Crystal  Symmetry  Functional  Remark  Electron band mass [m0]
ScAgS2  P3m1  TASK  -  1.01
Pb5Se4Te  C2/m  HISS  doubtful  0.15
LiSb3O4Cl2  Amm2, orthorhombic  AM05  doubtful  0.55
Ba4BiTeSBr  I-4m2  MS1  -  0.40